LBO (lithium triborate) (Pna2₁, #33); r2SCAN; G: 49 GPa; Young's modulus of elasticity: 125 GPa
NbNi3Se5 (C2/m); r2SCAN+rVV10; maximum on-site magnetic moment: 1.19 μB; μ0M: 0.00 T; abs(P(EF)): 59 %
YTaF₈ (Pm3̄m, #221); r2SCAN+rVV10; theoretical density: 5.79 g/cm3; formation energy with respect to competing phases: 128 meV atom⁻¹; cohesion energy: 5.76 eV/atom
Ni2O (Imma); r2SCAN+U; theoretical density: 6.84 g/cm3; N(EF): 0.25 per eV per atom
lithium hexafluoroantimonate(V) (R3̄, #148), (112̄6) facet; r2SCAN+rVV10; surface energy: 0.3 J m⁻²
Rh2O3(II)-type iron(III) oxide (Pbcn, #60); r2SCAN+U; theoretical density: 5.38 g/cm3; formation energy with respect to competing phases: 58 meV atom⁻¹ [experiment: Fe2O3 (R-3c): density = 5.3 g/cm³ (native mineral)]
Tl2YAuS3 (C2/c); r2SCAN+rVV10; average volume per atom: 26 Å3/atom
VBSeS₃ (C2/m, #12); r2SCAN+rVV10; average volume per atom: 18 Å3/atom
tristrontium silicate (P4/ncc, #130), (100) facet; r2SCAN; VBM depth below vacuum: 3.6 eV
AcNiSb (F4̄3m, #216); r2SCAN; enthalpy of formation: -0.8 eV/atom
Sr2N3H (I41md); r2SCAN; G: 35 GPa; Young's modulus of elasticity: 89 GPa
Sc₃Se₄ (Cmmm, #65), spin-paired calculation; r2SCAN+rVV10; enthalpy of formation: -2.0 eV/atom
GaAlB₂O₆ (C2/c, #15); r2SCAN; average volume per atom: 8 Å3/atom
Al2B (P-6m2); r2SCAN; theoretical density: 2.24 g/cm3; formation energy with respect to competing phases: 230 meV atom⁻¹; cohesion energy: 4.26 eV/atom; N(EF): 0.20 per eV per atom
NbSi₂N₄ (P6₃/mmc, #194); r2SCAN; G: 79 GPa; Young's modulus of elasticity: 189 GPa
CuMgSnVO6 (P21/c); r2SCAN+U; average volume per atom: 12 Å3/atom
Li₂AgAs (Cmcm, #63); r2SCAN+rVV10; theoretical electronic band gap: 0.3 eV
Pd₈Si (I4/mmm, #139), (101) facet; r2SCAN; workfunction: 4.7 eV
Nb₂VMn₆ (Cm, #8); r2SCAN; enthalpy of formation: 0.0 eV/atom
Y₂Fe₂GaGe₃ (Amm2, #38); r2SCAN; theoretical density: 6.61 g/cm3; formation energy with respect to competing phases: 20 meV atom⁻¹; cohesion energy: 4.56 eV/atom; N(EF): 0.29 per eV per atom
LaOsP (P4/nmm, #129); r2SCAN+rVV10; net spin moment: 0.0 μ_B/atom
Re₄OsC (P3̄m1, #164); the RPA on the bulk modulus (on r2SCAN's orbitals); random phase approximation (RPA) bulk modulus B: 396 GPa
BNH3F3 (Cm); r2SCAN+rVV10; theoretical minimum direct energy gap: 8.68 eV
Zr2WO7 (Pc); r2SCAN+rVV10; average volume per atom: 12 Å3/atom
CaPdZn (Pnma, #62); r2SCAN; theoretical density: 5.88 g/cm3; cohesion energy: 3.20 eV/atom; N(EF): 0.346 per eV per atom
Au₂MoO₄ (P4₂/mcm, #132); r2SCAN; theoretical minimum direct energy gap: 0.21 eV
Hf2Ti5 (R-3m), (10-17) surface; r2SCAN; surface energy: 1.9 J m⁻²
Na₃FeN₂ (Ia3̄, #206); HSE06; theoretical minimum direct energy gap: 2.13 eV
Ni₂BeSi (P2₁, #4); r2SCAN; G: 109 GPa; Young's modulus of elasticity: 279 GPa
Fe4Ge3 (P-3m1); r2SCAN; theoretical density: 7.46 g/cm3; formation energy with respect to competing phases: 33 meV atom⁻¹; cohesion energy: 4.35 eV/atom; N(EF): 0.53 per eV per atom
CoRu2S6 (Pca21); r2SCAN+rVV10; enthalpy of formation: -0.7 eV/atom
Hf2Zn (I4/mmm); r2SCAN; G: 65.3 GPa; Young's modulus of elasticity: 165 GPa